First-principles data

| Compound | Symmetry | Case | Theory | Remark | Energy of the cheapest swap of two unlike atoms [eV] |
|---|---|---|---|---|---|
| vanadium iron silicide VFeSi | P6̄2m, #189 | - | r2SCAN | - | 0.69 |
| Co2GaGe | Fm-3m | - | r2SCAN | - | -0.02 |
| La-Mg-Ni compound LaMg₂Ni₉ | R3̄m, #166 | - | r2SCAN | - | 0.81 |
| As2Te2Se | R-3m | - | HSE06+D3 | - | 0.64 |
| Cr3Si | Pm-3n | elements: metals | PBEsol | - | 2.59 |
| Co-Ga compound Co₈Ga | I4/mmm, #139 | - | r2SCAN | - | 0.16 |
| LaRuSn2 | Cmcm | - | r2SCAN | - | 2.08 |
| CuIn2PSe2 | I-4m2 | - | r2SCAN | - | 0.36 |
| Mg₂Sn₂Sb₃P | C2, #5 | - | r2SCAN+rVV10 | - | 0.64 |
| lanthanum cobalt germanide LaCoGe | P4/nmm, #129 | - | r2SCAN | - | 2.29 |
| thorium cobalt germanide ThCo₂Ge₂ | I4/mmm, #139 | - | r2SCAN | - | 2.05 |
| Er-Ir-In compound Er₂Ir₂In | P4/mbm, #127 | elements: metals | r2SCAN | - | 1.12 |
| zirconium aluminum nitride Zr₁₂Al₈N₃ | R32, #155 | elements: metals | r2SCAN | - | 1.91 |
| lanthanum manganese silicide LaMnSi₂ | Cmcm, #63 | - | r2SCAN | - | 1.47 |
| Sr19Al9N9 | C2/m | - | r2SCAN+rVV10 | - | -1.95 |
| HoNiBi | F-43m | - | r2SCAN | another defect is cheaper | 5.98 |
| Mn3Pt7 | Cmmm | elements: metals | r2SCAN | - | 0.45 |
| petzite (Ag₃AuTe₂) | - | - | r2SCAN | - | 0.54 |
| MnPd7Ge2 | I4/mmm | elements: metals | r2SCAN | - | 1.04 |
| Tl₂HgSiTe₄ | I4̄2m, #121 | - | r2SCAN+rVV10 | - | 0.46 |
| Sr3Pd2Cu | Pnma | - | r2SCAN | - | 0.24 |
| silver beryllium telluride Ag₃BeTe₄ | I4̄2m, #121 | elements: metals | r2SCAN | - | 0.22 |
| lead copper telluride PbCu₂Te₃ | Imm2, #44 | - | r2SCAN+rVV10 | - | 0.32 |
| Nd-Co-Ru compound Nd₂Co₁₃Ru₄ | R3m, #160 | - | r2SCAN | - | -0.29 |
| barium copper scandium sulfide BaCuScS₃ | Cmcm, #63 | - | HSE06 | - | 2.22 |
| Ge₅Te₆ | C2/m, #12 | elements: metals | r2SCAN | - | 0.96 |
| calcium antimonide Ca₄Sb₃ | I4̄3d, #220 | - | r2SCAN+rVV10 | - | 2.00 |
| iron silicide FeSi₃ | P2₁/m, #11 | - | r2SCAN | - | 3.11 |
| La6Au2C | P21/c | - | r2SCAN | another defect is cheaper | 2.78 |
| Zr-Co compound Zr₂Co | I4/mcm, #140 | elements: metals | PBEsol | - | 1.94 |
| Hf-Mn-Ir compound Hf₂Mn₃Ir | R3̄m, #166 | - | r2SCAN | - | 0.48 |
| Fe-Co-Ni compound FeCo₄Ni₄ | I4/mmm, #139 | - | r2SCAN | - | -0.08 |